When the etch step (*N)2(*NH)Si(NH2) + HF(g) → (*N)2SiF(NH2)···*NH2 (HF adding across the Si-N back bond (to *NH)) on amorphous Si3N4 surface terminated with 4.3 NH2 and 4.3 NH per nm² (at the Si that starts bonded to N at 1.71, N at 1.71, N at 1.81 and N at 1.85 Å, 1.16 nm² cell) is calculated with rev-vdW-DF2//r2SCAN+rVV10 (remark: not checked against measurements; one patch of a glass that a learned potential made; one site of one small amorphous model; the surface is metastable, as it has a lower form), the binding energy of the reactant to the surface (negative if bound) is -0.90 eV.
When the etch step (*Si)2(*SiH)GeH + HCl(g) → (*Si)2GeHCl + *SiH2 (HCl breaking the Ge-Si dimer bond) on Si0.5Ge0.5(100) 2×1 with a single H bonded to each dimer atom (initial Ge site coordination: 1 H at 1.54 Å + 3 Si at 2.40/2.41/2.44 Å, A_cell = 1.22 nm²) is calculated with r2SCAN+rVV10 (remark: not checked against measurements; one random arrangement of the alloy), the initial-state adsorption energy E_ads (negative values indicate binding) is -0.16 eV and the energy of the product relative to the separated reactants is -0.63 eV.
When the reaction O-H* + SiH2(NEt2)2 → O-SiH2(NEt2)* + HNEt2 (first ligand exchange) on α-cristobalite SiO2(101) with 4.9 single silanols per nm² (1.63 nm² cell) is calculated with ωB97M-V//r2SCAN+rVV10 (remark: not checked against measurements), the binding energy before reaction (negative if bound) is -1.04 eV, the energy of the separated products relative to the separated reactants is -1.02 eV, the energy of the separated products relative to the separated reactants, at the best site found is -1.09 eV, the E_rxn with the gaseous product still adsorbed, relative to the separated reactants is -1.47 eV and the energy needed to release the adsorbed product into the gas phase is 0.45 eV.
When the reaction Si-H* + Si2Cl6 → Si-Si(SiCl3)Cl2* + HCl (ligand exchange on a hydrogen-ended surface; SiCl3 = trichlorosilyl) on H-terminated Si(100)-(2×1) with one H per dimer atom (slab model with a 1.18 nm² lateral cell) is calculated with ωB97M-V//r2SCAN+rVV10 (remark: not checked against measurements), the binding energy before reaction (negative if bound) is -0.64 eV, the energy of the separated products relative to the separated reactants is 0.27 eV, the energy of the separated products relative to the separated reactants, at the best site found is 0.18 eV, the E_rxn with the gaseous product still adsorbed, relative to the separated reactants is 0.21 eV and the energy needed to release the adsorbed product into the gas phase is 0.06 eV.
We ran HSE06-D3(BJ)//r2SCAN+rVV10 on the reaction Si2H6(g) → SiH3* + SiH3* (dissociative adsorption) at the two atoms of one dimer (bare Si and bare Si) on H-passivated Si(001)-2×1, except at the reaction site, with a single Sb atom in the closest non-bonded top-layer site of the same type (no Sb–H bond, A = 2.36 nm²) (remark: not checked against measurements) and found that its binding energy before reaction (negative if bound) is -0.68 eV and its E(product) − E(separated reactants) is -2.89 eV.
We ran ωB97M-V//r2SCAN+rVV10 on the reaction O-Zr(NMe2)3* + H2O → O-Zr(NMe2)2(OH)* + HNMe2 (co-reactant's ligand exchange; following O-H* + Zr(NMe2)4 → O-Zr(NMe2)3* + HNMe2; the grafted Zr is bonded to two O of the surface) on hydroxylated monoclinic ZrO2(-111), with 4.5 bridging OH per nm² (1.33 nm² cell) (remark: not checked against measurements) and found that its binding energy before reaction (negative if bound) is -1.25 eV, its energy of the separated products relative to the separated reactants is -0.72 eV, its energy of the separated products relative to the separated reactants, at the best site found is -0.81 eV, its E_rxn with the gaseous product still adsorbed, relative to the separated reactants is -1.00 eV and its energy needed to release the adsorbed product into the gas phase is 0.27 eV.
When the etch step Br2(g) → Br (on 1 Hf and 1 O) + Br (on 2 Hf) (Br2 breaking its Br-Br bond) on pristine monoclinic HfO2(001) (periodic surface cell, 1.06 nm² in area) is calculated with r2SCAN+rVV10 (remark: not checked against measurements; the surface is metastable, as it has a lower form), the initial-state adsorption energy E_ads (negative values indicate binding) is -1.65 eV and the energy of the product relative to the separated reactants is -1.61 eV.
When the etch step *Al + *OH + HBr(g) → *Al-Br + H2O(g) (HBr turning OH into H2O; once the site has reacted with 1 HBr) on bare α-Al2O3(0001) (1.37 nm² cell) is calculated with r2SCAN+rVV10 (remark: not checked against measurements), the binding energy of the reactant to the surface (negative if bound) is -0.99 eV, the ΔE_rxn with reactants and products at infinite separation is 0.68 eV, the energy of reaction from infinitely separated reactants to surface-bound products prior to desorption is -0.95 eV and the energy required to desorb the volatile reaction product is 1.62 eV.
When the etch step *In + *OH + HBr(g) → *In-Br + H2O(g) (HBr turning OH into H2O, with its Br going to In; once the site has reacted with 1 HBr) on clean amorphous InGaZnO4 surface (periodic surface cell, 1.16 nm² in area) is calculated with ωB97M-V//r2SCAN+rVV10 (remark: not checked against measurements; one patch of a glass that a learned potential made; the reference surface relaxed to a lower form), the initial-state adsorption energy E_ads (negative values indicate binding) is -0.55 eV.
We ran r2SCAN+rVV10 on the etch step *TiF2 + HF(g) → *TiF2-F + H (on 1 O) (HF splitting its H-F bond) on fluorinated rutile TiO2(110) surface with 5.2 terminal and 5.2 bridging F atoms per nm² (initial bond lengths of one Ti at the site: Ti–O 1.86, 1.90, 1.90, 2.02 Å and Ti–F 1.97, 1.97 Å, 1.15 nm² cell) (remark: not checked against measurements; sensitive to the slab's thickness; the surface is metastable, as it has a lower form) and found that its initial-state adsorption energy E_ads (negative values indicate binding) is -0.30 eV and its energy of the product relative to the separated reactants is 0.43 eV.
We ran HSE06-D3(BJ)//r2SCAN+rVV10 with a ωB97M-V cluster correction on the reaction Si4H10(g) → Si2H5* + Si2H5* (dissociative adsorption) at the two atoms of one dimer (bare Ge and bare Ge) on otherwise H-covered Ge(001)-2×1 (2.56 nm² cell) (remark: not checked against measurements) and found that its binding energy before reaction (negative if bound) is -0.84 eV and its E(product) − E(separated reactants) is -2.61 eV.
We ran r2SCAN+rVV10 on the etch step CH3Cl(g) → CH3 (on 1 Ti) + Cl (on 1 Ti) (CH3Cl breaking its C-Cl bond) on bare C54-TiSi2(001) (periodic surface cell, 1.57 nm² in area) (remark: not checked against measurements; the surface is metastable, as it has a lower form) and found that its initial-state adsorption energy E_ads (negative values indicate binding) is -0.80 eV and its energy of the product relative to the separated reactants is -2.61 eV.